Calculated properties

r2SCAN+rVV10 gives initially unpassivated NiAl(110) with nitrogen adsorbed to an areal density of 8.7 atoms/nm² (0.92 nm² cell) (remark: a rebuilt layer, which a real surface needn't reach; from a provisional projection; r2SCAN+rVV10's magnetism here may be an artefact; this coverage is unstable against its neighbours, or a lower structure was missed) a mean pre-modification ICOHP of the unbroken back bonds to Ni for a lifted surface Al atom that binds 3 added N of -1.62 eV and an average ICOHP(Al–Ni) after modification over the back bonds that remain intact for a lifted surface Al bound to 3 added N of -0.72 eV.

r2SCAN+rVV10 predicts that bare Ni(100) following sulfur adsorption, 12.5 × 10¹⁴ cm⁻² S added (0.96 nm² cell) (remark: a rebuilt layer, which a real surface needn't reach; from a provisional projection; this coverage is unstable against its neighbours, or a lower structure was missed) has a pre-modification mean ICOHP of the Ni-Ni back bonds that survive, at surface Ni that becomes bonded to 2 added S of -1.10 eV and a mean ICOHP per intact Ni–Ni back bond in the modified surface, surface Ni carrying 2 added S of -0.90 eV.